DFT results

tungsten cluster (n = 5) on a bare monoclinic-phase WO3(001) substrate (lowest-lying isomer found, unreacted with the support) was studied in r²SCAN+rVV10 (remark: this method missed its lab check; may include a change of the surface itself; includes a change of depth between the clusters; rests on an intact structure that is metastable against reacting with the surface), where its splitting energy into 3-atom + 2-atom adsorbed clusters equals 0.80 eV.

Within r²SCAN+rVV10, a 5-atom Co cluster on hydroxylated monoclinic HfO2(-111), with 2.3 terminal OH and 2.3 bridging OH per nm² (lowest-lying isomer found, unreacted with the support) (remark: this method missed its lab check; rests on an intact structure that is metastable against reacting with the surface) is found to have a splitting energy into 3-atom + 2-atom adsorbed clusters of 1.33 eV.